Crystal & Space group & Theory & Heat of formation [eV atom⁻¹] \\
\hline
Zn$_{4}$KP$_{3}$ & R$\bar{3}$m & r²SCAN & -0.41 \\
CuNaSb & F$\bar{4}$3m & r²SCAN & -0.14 \\